Simulation summary

At the LDA+U level, In substituting for Co in Ca2CoSi2O7 (space group P-421m) (1 in 4) shows a net spin moment of the cell of 9.928 μB and a largest spin moment on one atom of 2.654 μB. According to r²SCAN, the (010) surface of Ag2SiTe3 (space group Cmc2_1, orthorhombic) (t_film = 11.4 Å) has an ionization energy of 5.22 eV. At the HSE12 level, the (10-10) surface of SnPd2Ca (space group P6_3/mmc, hexagonal) (t_film = 11.8 Å) shows a work function of 3.51 eV. According to r²SCAN, a neutral K vacancy in Cs5KBi2 (space group P-6m2) (32-atom cell, from the pure elements) has a defect formation energy of 1.16 eV. At the AM05 level, a neutral Sn-site vacancy in SnAg4La (space group F-43m, cubic) (24-atom cell, μ_i = μ_i(pure element)) (remark: doubtful: it includes the strain energy of another functional's geometry) shows a defect formation energy of 1.32 eV. According to GGA-PBEsol, Zn incorporated on the Al sublattice in beta-cobalt aluminide (substitution level 1/16) has a substitution energy of 1.05 eV. At the HSE level, the (001) surface of Ni5Pt6Mn (space group P2/m, monoclinic) (t_film = 6.5 Å) (remark: doubtful) shows a work function of 4.75 eV. At the rVV10 level, a neutral Se-site vacancy (site 4 of 6) in MoWTaSe6 (space group Cm, monoclinic) (27-atom cell, μ_i = μ_i(pure element)) shows a defect formation energy of 2.86 eV. At the GGA-PBEsol level, a thin (101)-oriented layer of Ag4RuY5 (approximately 10 Å thick, indexed in the ordered unit cell, with Au on the outermost Ag sites) shows a density of states within about 0.2 eV of the Fermi level of 0.904 states/eV per atom. According to r2SCAN+rVV10, Co6V7 (space group R-3m, rhombohedral) has a density of states within about 0.4 eV of the Fermi level of 1.110 states/eV per atom. At the rMS-RPBEl level, the (100) surface of VPt4Pd2 (space group C2/m) (8.6 Å film) (remark: doubtful: it includes the strain energy of another functional's geometry) shows a surface energy of 2.08 J/m2. At the HSE level, Hf2SrN3 (space group C2/m, monoclinic) shows a density of states within about 0.4 eV of the Fermi level of 0.217 states/eV per atom.